First-principles data

Task: estimate the DD-r2SCANH result for Rb2NaAgTiTe4 (C222).
Answer: calculated smallest direct gap 2.283 eV